Li8Se3O (Pm-3m) | RPBE (remark: without LO-TO splitting) | maximum zone-center phonon frequency (no LO-TO splitting): 515 cm-1